Computed values

Titanium substituting for gallium in GaN (gallium nitride) (charge 0, spin 1/2, about Cs symmetry, nucleus: Ga with 4 N at 1.94 to 1.95 Å, 3.2 Å from the atom with the most spin, mean of 2 alike) was studied in HSE06 hybrid DFT (remark: the sign means little, as η is near 1), where its CQ(⁶⁹Ga) equals 2.89 MHz and its electric field gradient asymmetry parameter equals 0.99.

Within DD-PBE0 on HSE06 geometries, a vacancy of Ga next to interstitial H in InGaZnO4 (P2/m) (Ga and Zn ordered in rows, charge -1, spin 1/2, about C1 symmetry, nucleus: Ga with 5 O at 1.89 to 2.15 Å, 3.86 Å from the atom with the most spin) (remark: this charge is never the stable one) is found to have a CQ(⁶⁹Ga) of 6.73 MHz and a Voronoi atomic spin population ρ of 0.001 electrons.